DFT results

Calculations on a C atom (in a molecule with no bond to the surface; bonded to 2 H and 2 C; C-C 1.52 Å) of intact adsorbed butanal on non-crystalline SiO2 carrying 4.1 OH per nm² of surface (θ = 0.69 nm⁻²) with PBEsol ΔSCF on r2SCAN+rVV10 geometries (remark: its lab check passed, but had no case like this; one small patch, and a learned potential made the glass; the surface is metastable, as it has a lower form; at best metastable, as a reacted form is lower) yield a BE(C 1s) relative to E_vac of the surface prior to adsorption (single-line experimental calibration) of 290.45 eV.